Computed values

When the (1 0 3) facet of orthorhombic NaSn2S3 (Immm, orthorhombic) is calculated with RPBE (remark: relaxed again to a volume 8% larger than its try's), the DFT-RPBE CO adsorption energy is -0.08 eV.

When the (0001) facet of rhombohedral Cu4GaP10 (R3m, rhombohedral) is calculated with RPBE, the DFT-RPBE CO adsorption energy is -0.69 eV.

We ran RPBE on the (1 0 1) facet of orthorhombic TiB (Pnma, orthorhombic) (slab: large) and found that its DFT-RPBE CO adsorption energy is -2.93 eV.

We ran RPBE on the (0001) facet of rhombohedral Rh3Pd2 (R-3m, rhombohedral) and found that its DFT-RPBE CO adsorption energy is -1.17 eV, its DFT-RPBE COOH adsorption energy is -0.26 eV and its ΔE_CO* − ΔE_COOH* calculated with RPBE is -0.91 eV.

When orthorhombic Pr2Sn3Bi (Cmmm, orthorhombic) is calculated with RPBE, the DFT-RPBE CO adsorption energy is -0.47 eV.

We ran RPBE on the (0001) facet of hexagonal Ta3AlB8 (P6/mmm, hexagonal) (slab: large) and found that its DFT-RPBE CO adsorption energy is -0.45 eV.

We ran RPBE on triclinic LiNi4Cu7 (P-1, triclinic) (remark: relaxed again to a volume 8% larger than its try's) and found that its DFT-RPBE CO adsorption energy is -1.60 eV.

When HfTiRu2 (P4/mmm) is calculated with RPBE, the DFT-RPBE CO adsorption energy is -2.019 eV.

When the (0 1 0) facet of monoclinic Cu2CdGeTe3Se (Cm, monoclinic) is calculated with RPBE (remark: relaxed again to a volume 9% larger than its try's), the DFT-RPBE CO adsorption energy is -0.58 eV.

When the (1 1 1) facet of cubic CsAlO2 (Fd-3m, cubic) is calculated with RPBE, the DFT-RPBE CO adsorption energy is -0.33 eV, the DFT-RPBE H2O adsorption energy is -0.80 eV and the ΔE_CO* − ΔE_H2O* calculated with RPBE is 0.48 eV.

We ran RPBE on NiAgIn4 (P4/nbm) (slab: large) (remark: −1.35 eV on another face) and found that its DFT-RPBE CO adsorption energy is -0.92 eV.

When the (1 1 1) facet of cubic Ca5Pd6Ge6 (Im-3m, cubic) is calculated with RPBE, the DFT-RPBE CO adsorption energy is -1.06 eV.

When the (10-10) facet of hexagonal Nd3FeGaSe7 (P6_3, hexagonal) is calculated with RPBE, the DFT-RPBE CO adsorption energy is -0.68 eV.